When Fe1 Ga1 Zn2 (No. 139) is calculated with DFT-r2SCAN, the C_abs/V of a small sphere in water (400–700 nm) is 8.2 μm²/μm³ and the C_abs/V of a small sphere in water (700–1350 nm) is 3.3 μm²/μm³.
We ran DFT-r2SCAN on Ca3In2Ge4 (C2/m) and found that its C_abs/V of a small sphere in water (400–700 nm) is 9.6 μm²/μm³ and its C_abs/V of a small sphere in water (700–1350 nm) is 2.5 μm²/μm³.
When In2 Pd9 Sn1 (No. 123) is calculated with DFT-r2SCAN, the C_abs/V of a small sphere in water (400–700 nm) is 15 μm²/μm³ and the C_abs/V of a small sphere in water (700–1350 nm) is 3.7 μm²/μm³.
When As1 Mg1 Ni1 (No. 129) is calculated with DFT-r2SCAN, the C_abs/V of a small sphere in water (400–700 nm) is 13 μm²/μm³ and the C_abs/V of a small sphere in water (700–1350 nm) is 14 μm²/μm³.
We ran DFT-r2SCAN on In1 La3 Ni8 (No. 160) and found that its C_abs/V of a small sphere in water (400–700 nm) is 13 μm²/μm³ and its C_abs/V of a small sphere in water (700–1350 nm) is 4.4 μm²/μm³.
When In5 La9 Ru4 (No. 139) is calculated with DFT-r2SCAN, the C_abs/V of a small sphere in water (400–700 nm) is 13 μm²/μm³ and the C_abs/V of a small sphere in water (700–1350 nm) is 5.8 μm²/μm³.
We ran DFT-r2SCAN on In1 Ir1 Sb1 (No. 216) and found that its C_abs/V of a small sphere in water (400–700 nm) is 21 μm²/μm³ and its C_abs/V of a small sphere in water (700–1350 nm) is 7.2 μm²/μm³.
We ran r2SCAN+rVV10 on Nb1 Se8 Ti3 (No. 166) and found that its C_abs/V of a small sphere in water (400–700 nm) is 16 μm²/μm³ and its C_abs/V of a small sphere in water (700–1350 nm) is 5.9 μm²/μm³.